DFT results

r2SCAN meta-GGA predicts that CrNi<sub>6</sub>In (#123) has an electrons per atom (filled shells, Cr 3d) of 5.1, a band centre from the Fermi level (filled shells, Cr 3d) of -2.53 eV, an electrons per atom (filled shells, Ni 3d) of 8.9, a band centre from the Fermi level (filled shells, Ni 3d) of -1.93 eV, an electrons per atom (filled shells, In 5s) of 1.3 and a band centre from the Fermi level (filled shells, In 5s) of -6.82 eV.